Simulation summary

Task: estimate the r²SCAN result for Y3Cu (P4/mmm, #123).
Answer: ρ0λ within the basal plane 10.29 10⁻¹⁶ Ω m² and ρλ product along [001] 30.54 10⁻¹⁶ Ω m²

Q: What does DFT-LDA give for SrTl (Pm-3m)?
A: The density of states within about 0.2 eV of the Fermi energy is 0.568 states/eV per atom and the average band velocity magnitude at EF is 7.560 10⁵ m/s.